Computed values

RbSH [#11], free holes by HSE06 + SOC → peak τ-scaled power factor σS²/τ at 300 K 8.6 ×10¹⁰ W/(m K² s), peak τ-scaled power factor σS²/τ at 600 K 21 ×10¹⁰ W/(m K² s), peak τ-scaled power factor σS²/τ at 900 K 29 ×10¹⁰ W/(m K² s)
Ca2AgCuF8 [P-1] by r²SCAN → c$_V$(298 K) 0.644 J g⁻¹ K⁻¹
Hf$_2$N$_2$S [#164], free carriers (electrons) by HSE06 + SOC → S at carrier concentration 1e+18 cm⁻³ and T = 300 K -448 μV/K, S at carrier concentration 1e+19 cm⁻³ and T = 300 K -254 μV/K, S at carrier concentration 1e+20 cm⁻³ and T = 300 K -93 μV/K, S at carrier concentration 1e+21 cm⁻³ and T = 300 K -23 μV/K
AlNiGd [#189] by PBEsol → bulk resistivity at room temperature 49 μΩ-cm
BiSbF$_8$ [#11], free carriers (electrons) by HSE06 + SOC → S at carrier concentration 1e+18 cm⁻³ and T = 600 K -582 μV/K, S at carrier concentration 1e+19 cm⁻³ and T = 600 K -384 μV/K, S at carrier concentration 1e+20 cm⁻³ and T = 600 K -198 μV/K, S at carrier concentration 1e+21 cm⁻³ and T = 600 K -66 μV/K
GaCd$_2$CuS$_4$ [#8], free carriers (electrons) by HSE06 + SOC → S at carrier concentration 1e+18 cm⁻³ and T = 900 K -435 μV/K, S at carrier concentration 1e+19 cm⁻³ and T = 900 K -245 μV/K, S at carrier concentration 1e+20 cm⁻³ and T = 900 K -98 μV/K
Cs$_2$SiSe$_4$ [#12], evaluated at temperature T = 300 K by r2SCAN+rVV10 → lattice thermal conductivity along the a axis within a single 100 nm grain 0.44 W/m-K, b-axis κ$_{ph}$ within one 100 nm crystallite 0.52 W/m-K, c-axis κ$_{ph}$ within one 100 nm crystallite 0.39 W/m-K
AlNb$_2$ [#136], niobium 3d core state, reference: niobium, in space group 229 by r²SCAN → binding energy relative to the Fermi level 202.63 eV, binding energy shift ΔE$_B$ 0.33 eV, initial-state contribution to the core-level shift 0.33 eV, final-state contribution to the core-level shift 0.00 eV